Simulation summary

| formula | symmetry | case | method | remark | defect formation energy [eV] |
|---|---|---|---|---|---|
| χ-Co3W | - | neutral B interstitial (B(i)), 24-atom cell, W-rich growth conditions | MACE-MPA-0 (machine-learned potential) | - | 0.83 |
| AsGa3Sb2 | P3m1 | neutral vacancy on the Sb sublattice (V(Sb)) (site 1 of 2), 24-atom simulation cell, with respect to the elemental phases | PBEsol | - | 2.56 |
| Al4SbAs3 | P-42m | neutral Al-on-As antisite (site 2 of 2), under +1.5% of biaxial strain in the (001) plane, 64-atom cell, from the pure elements | PBEsol | - | 3.17 |
| Ge3N8Si3 | Imm2 | neutral vacancy on the N sublattice (V(N)) (site 3 of 4), 28-atom simulation cell, with respect to the elemental phases | SevenNet-0+D3(BJ) (machine-learned potential) | - | 3.47 |
| MnTe | Cmc21 | neutral Mn on the Te site (Mn(Te)), 32-atom cell, Mn-rich growth conditions | r²SCAN | doubtful: it includes the strain energy of another functional's geometry | 2.50 |
| θ-Al2O3 | - | neutral vacancy on the O sublattice (V(O)) (site 2 of 3), 30-atom cell, Al-rich growth conditions | PBEsol | - | 1.14 |
| InSn3 | Pm-3m | neutral vacancy on the In sublattice (V(In)), 32-atom cell, In-rich growth conditions | PET-OMAD-S (machine-learned potential) | - | 0.46 |
| Ge5Si | P3m1 | neutral Ge on the Si site (Ge(Si)), 24-atom cell, Si-rich growth conditions | PBE | doubtful | -0.12 |